Calculated properties

1. orthorhombic Ni1 Si1 (Pnma, orthorhombic), substitutional Li on the Si site, rich limits from the elemental reference phases or the onset of spontaneous vacancy formation, neglecting secondary compound phases: r2SCAN meta-GGA (remark: not checked against measurements) dissolution energy of Li from bulk Li (Ni-rich) -0.54 eV, dissolution energy of Li from bulk Li (Si-rich) 0.41 eV
2. gaseous Ru(CO)4(PMe3), name: tetracarbonyl(trimethylphosphine)ruthenium: PBE0-D3(BJ)//ωB97X-D3(BJ) (remark: not checked against measurements; the ion is at best metastable) negative-ion vertical detachment energy 1.54 eV
3. solid FeCl₂ (C2/m), etch reaction FeCl2(s) + 2 Hacac(g) → Fe(acac)2(g) + 2 HCl(g): r²SCAN+rVV10 ΔE_overall per atom removed 1.57 eV
4. W (110), bare, reaction [CH3S]* + MoCl5 → Cl* + [CH3S]MoCl4* at a full inhibitor layer of methanethiol (bound by MeSH → CH3S* + ½ H2; 8.1 per nm²), A = 1.48 nm², P = 10 Pa: transition-state theory on rev-vdW-DF2//r²SCAN+rVV10 (remark: not checked against measurements; a lower path may exist; each molecule is taken to wait as the bound ion; from a constrained structure, not a true saddle; the adsorbed precursor is ionized, so this holds only at about one per cell; with estimated vibrations) Arrhenius parameter Ea for the rate constant from the adsorbed state at 400 °C 2.72 eV, log10(k/s⁻¹) from the adsorbed state at 400 °C -9.0
5. gas-phase ligand exchange between MoO₂I₂ and SiH₂Cl₂ to form MoO₂ClI and SiH₂ClI: PBE0-D3(BJ)//ωB97X-D3(BJ) (remark: not checked against measurements) molar reaction enthalpy ΔrH at T = 298 K 16.4 kJ/mol
6. the gas-phase reaction Ta(OMe)5 + H2S → Ta(OMe)4(SH) + MeOH: PBE0-D3(BJ) (remark: not checked against measurements; the saddle lies below the separated products; the barrier from the reactants' complex may be much higher) enthalpy of activation at 298 K (one step, relative to separated reactants) -4.2 kJ/mol, ΔS^‡ of the elementary step at 298 K and 1 bar, vs. separated reactants -162 J/(mol K)
7. acid dissociation [VOF₃(H₂O)₂] ⇌ [VOF₃(OH)(H₂O)]⁻ + H⁺ in water: PBE0-D3(BJ)/SMD//B3LYP-D4 with 12 explicit outer waters (remark: the same calculation in ωB97M-V/SMD missed its lab check; the method's mean absolute error on like measurements is 2.2 log units) dissociation constant (pKa, 25 °C) 1.6
8. Pd migration along the Σ9 (221)[11̄0] symmetrical tilt grain boundary in fcc Au: r2SCAN meta-GGA (remark: this method missed its lab check; may depend on the cell's width) barrier to palladium migration by an interstitial or interstitialcy mechanism along [11̄0] 0.54 eV, barrier to palladium migration by an interstitial or interstitialcy mechanism along [114̄] 0.59 eV
9. Ti in place of one Sc atom 4.8 Å below the Sc-terminated ScSi(010) surface, axes c < a < b: rev-vdW-DF2 vertical offset of Ti above the highest atoms of the clean substrate -4.89 Å, off-center displacement of Ti 0.07 Å, r(Ti–nearest Si) 2.67 Å, r(Ti–nearest Sc) 3.24 Å, net Bader charge of Ti 1.09 e, max. host atom displacement 0.14 Å
10. reaction Al(dmap)Cl2* → Al(dmap)Cl* + Cl* on Al/Ni-terminated NiAl(110), dmap: 1-dimethylamino-2-propoxide: harmonic transition-state theory on r²SCAN+rVV10//rev-vdW-DF2 (remark: the same calculation in rev-vdW-DF2 missed its lab check on barriers; the saddle has no imaginary mode on a rigid slab) 300 °C reverse rate constant per site at unit coverages, log10(k/s⁻¹) 12.9, log10 of the reactive sticking coefficient at 300 °C 0.0
11. In-Ga-Zn oxide (amorphous, 10:1:1 metal atomic ratio), Zn atom (neighbours O at 1.95, 2.01 and 2.03 Å; H at 1.61 Å; nearest metal Ga at 2.91 Å; 1.61 Å from the defect) at an O vacancy holding two H (charge 0; as two H on metals; the missing O was bonded to 2 In, 1 Ga and 1 Zn; nearest metals Ga at 2.2 Å, Zn at 2.2 Å, In at 2.2 Å, In at 2.3 Å and In at 3.6 Å): HSE06 ΔSCF on r²SCAN geometries (remark: not checked against measurements; a learned potential made the glass) zinc 2p core-level binding energy minus its mean value in the film without defects 0.24 eV
12. (OH + H)/Si(100)-(2×1) (one pair per dimer, all OH on one side of the row), C atom (in a molecule with no bond to the surface; bonded to 2 H, O and C) of intact adsorbed EtOH, coverage = 0.85/nm2: r²SCAN on r²SCAN+rVV10 geometries ground-state QTAIM charge of C 0.53 e, C Bader charge (core-hole state, incl. hole charge) -0.59 e, gain in QTAIM electron population of the adsorbate due to the core hole (exaggerates the charge transfer) 0.08
13. polar o-phase (Pca21) HfO₂ (001) layer between two grounded Co-terminated CoSi₂ (001) contacts, 8 cation planes thick, fluorite-type CoSi2 strained to fit the film, abrupt single-domain model, polarization counted from cubic fluorite, planes counted from the interface that the polarization points away from: r²SCAN+rVV10 (remark: not checked against measurements; the electrode is strained by up to 5.6%) Fermi-level density of states of cation layer 1 0.044 per eV per cation, Fermi-level density of states of cation layer 2 0.0032 per eV per cation, Fermi-level density of states of cation layer 3 0.00028 per eV per cation, Fermi-level density of states of cation layer 4 2e-05 per eV per cation, Fermi-level density of states of cation layer 5 2.4e-05 per eV per cation, Fermi-level density of states of cation layer 6 0.00038 per eV per cation
14. isolated neutral Na–Hf diatomic system, lowest-energy spin-unrestricted solution found: scalar-relativistic r²SCAN mean-square total spin ⟨S²⟩ at a distance of 1.2 Å 3.83, mean-square total spin ⟨S²⟩ at a distance of 1.3 Å 3.85, mean-square total spin ⟨S²⟩ at a distance of 1.4 Å 3.78, mean-square total spin ⟨S²⟩ at a distance of 1.5 Å 3.78, mean-square total spin ⟨S²⟩ at a distance of 1.6 Å 3.78, mean-square total spin ⟨S²⟩ at a distance of 1.8 Å 3.79
15. 4H-SiC(0001), with one H on each top Si atom, etch step (*C)3SiH + HCl(g) → (*C)2SiHCl + *CH (HCl breaking the Si-C back bond), 0.98 nm² cell: transition-state theory on HSE06-D3(BJ)//r²SCAN+rVV10 (remark: r2SCAN+rVV10 missed its lab check on barriers; on the hexagonally stacked one of this polytype's two terraces) log10 of the elementary-step rate per free surface site in s⁻¹ from the gas at p = 1 Torr and T = 25 °C -39.2, log10 of the elementary-step rate per free surface site in s⁻¹ from the gas at p = 1 Torr and T = 250 °C -21.2, log10 of the elementary-step rate per free surface site in s⁻¹ from the gas at p = 1 Torr and T = 600 °C -11.5, log₁₀ of the surface reaction rate constant k (s⁻¹) from the adsorbed state at 25 °C -33.9, log₁₀ of the surface reaction rate constant k (s⁻¹) from the adsorbed state at 250 °C -15.1
16. Si-terminated TaSi₂(101̄2) with an adlayer of Ta atoms, slab area 1.53 × 10⁻¹⁴ cm² per cell: optB88-vdW//rev-vdW-DF2 (remark: not checked against measurements) E_form per adsorbate (mean, 0.7 nm⁻², μ_Ta = bulk Ta) 0.95 eV
17. amorphous Al2O3 with 7.2 OH per nm², full inhibitor layer of (tert-butyl)(dimethylamino)dimethylsilane (bound by SiMe2(tBu)(NMe2) + H* → SiC6H15* + C2H7N), 1.11 nm² cell, 1.8 molecules per nm²: r²SCAN+rVV10 (remark: one patch of a glass that a learned potential made; the slab has a lower form; this layer may not form) highest occupied level of the slab relative to vacuum -6.03 eV, LUMO energy of the slab relative to the vacuum level -2.18 eV
18. Cl atom loss from gaseous AlCl₃(PH₃) to form AlCl₂(PH₃): PBE0-D3(BJ)//ωB97X-D3(BJ) (remark: not checked against measurements) energy required to break the bond at T = 0 K 5.06 eV
19. gaseous Zn(OSiH3), name: (siloxo)zinc: ωB97X-D3(BJ) Hirshfeld atomic charge of Zn 0.41 e, Hirshfeld charge on the siloxo ligand -0.41 e, Hirshfeld spin population on the Zn atom 0.90, Hirshfeld spin population on the siloxo ligand 0.10
20. amorphous InGaZnO4 of low density (5.24 g/cm³), O atom (bonded to 2 In and 1 Zn at 1.92 to 2.13 Å), defect-free, quenched sample 4: r²SCAN with semicore states (remark: such values missed their lab check; a learned potential made the glass) ¹⁷O C_Q 6.17 MHz
21. dissociative electron ionisation of an isolated BeS molecule (products: Be, S⁺, 2 e⁻): ωB97M-V//ωB97X-D3(BJ) (remark: not checked against measurements) 0 K thermochemical threshold energy 13.69 eV
22. hydroxyl-covered monoclinic HfO₂(1̄11) with OH densities of 2.3 nm⁻² (terminal) and 2.3 nm⁻² (bridging), B atom (in B2H6; bonded to 4 H) of reacted B2H6 (rearranged), coverage = 0.76/nm2: r²SCAN ΔSCF on r²SCAN+rVV10 geometries (remark: its lab check passed, but had no case like this; other products may be lower) BE(B 1s) relative to E_vac of the surface prior to adsorption (single-line experimental calibration) 193.83 eV
23. calcium and hafnium co-doped zinc blende GaN, 8.33 at.% Ca and 8.33 at.% Hf on the cation sublattice, fully relaxed, single Ga₄₀Ca₄Hf₄N₄₈ SQS: r²SCAN+rVV10 (remark: not checked against measurements) energy difference from the wurtzite phase, E − E_wurtzite 30.4 meV per formula unit
24. layered hexagonal AlN alloyed with In (16.7% of the cation sublattice), flat layers imposed, fully relaxed, single Al₄₀In₈N₄₈ SQS: DFT-LDA (remark: not checked against measurements) energy difference from the wurtzite phase, E − E_wurtzite 283.1 meV per formula unit
25. Ba-doped polar orthorhombic Hf₀.₅Zr₀.₅O₂ (Pca2₁) with Ba on 3.12% of cation sites and charge-compensating vacancies on 1.56% of O sites, fully relaxed, single Zr₁₆Hf₁₅BaO₆₃ SQS: r²SCAN+rVV10 density 8.102 g/cc, effective polar optical phonon frequency 302 cm^-1
26. tetragonal (P42/nmc) phase of Hf₀.₅Zr₀.₅O₂ doped with La on 12.5% of cation sites, with 3.12% of the O sites vacant for charge compensation, εxx = εyy = +2% referred to the polar phase's (001) plane, this phase's own lowest-energy orientation, one SQS realization, Hf₁₄Zr₁₄La₄O₆₂: r²SCAN+rVV10 (remark: the tetragonal cell is distorted, and is tetragonal only on average) effective number of nearest neighbors of La 7.5, average bond length lav of La 2.471 Å, effective number of nearest neighbors of Hf 6.4, average bond length lav of Hf 2.141 Å, effective number of nearest neighbors of Zr 6.3, average bond length lav of Zr 2.151 Å
27. SrTiO₃ in the amorphous state: r²SCAN+rVV10 (remark: a learned potential made the glass) density 4.22 g/cc
28. orthorhombic Ba1 In2 Ir1 (Cmcm, orthorhombic), r2SCAN cell and atomic positions, with b > c > a: HSE06 hybrid DFT average carrier speed at the Fermi level 6.58 ×10⁵ m/s
29. freestanding Hf₀.₅Zr₀.₅O₂ membrane with (111) faces and 10 cation layers, derived from the monoclinic P21/c polymorph, interleaved Hf and Zr atomic planes, adsorbate-free: r²SCAN+rVV10 (remark: not checked against measurements) average M–O_2c bond length at the lower-vacuum-level surface 2.00 Å, Bader charge averaged over O sites bound to 2 cations on the face of lower vacuum level -1.26 e, average M–O_3c bond length at the lower-vacuum-level surface 2.15 Å, Bader charge averaged over O sites bound to 3 cations on the face of lower vacuum level -1.33 e, average M–O_4c bond length at the lower-vacuum-level surface 2.21 Å, Bader charge averaged over O sites bound to 4 cations on the face of lower vacuum level -1.35 e
30. cristobalite-like GeSe₂ (I4̄2d, tetragonal), substitutional Si on the Se site, dopant-favourable growth limit, (Δμ_Si, Δμ_Se) = (-0.67, -0.42) eV with respect to the elements: r²SCAN+rVV10 with HSE06 band edges (remark: a lower state may be missing; not checked against measurements) formation energy (charge -3, Fermi level at VBM) 8.13 eV, formation energy (charge -4, Fermi level at VBM) 10.59 eV
31. amorphous SiO₂ after drying, with exposed, strained Si and a free OH coverage of 1.4 per nm², reaction HfCl4 → HfCl3* + Cl* at a full inhibitor layer of aniline (bound by aniline → C6H6N* + H*; 1.4 per nm²), less one molecule per cell,, A = 1.45 nm², P = 10 Pa: transition-state theory on optB88-vdW//r²SCAN+rVV10 (remark: not checked against measurements; one patch of a glass that a learned potential made; the slab has a lower form; with estimated vibrations) log10 of the net rate per site in s⁻¹ at 150 °C, for this reaction in the absence of competing ones 4.1, log10 of the net rate per site in s⁻¹ at 250 °C, for this reaction in the absence of competing ones 4.1, log10 of the net rate per site in s⁻¹ at 350 °C, for this reaction in the absence of competing ones 4.0
32. vacant O site near the boundary between non-crystalline ZrO₂ and non-crystalline Al₂O₃, site in the amorphous ZrO₂ film, 4.2 Å off interface 1, CN = 3 (Zr): HISS (remark: one site in one model; the same calculation in HSE06 missed its lab check) effective correlation energy U_eff at charge state 0 0.39 eV, effective correlation energy U_eff at charge state -1 0.19 eV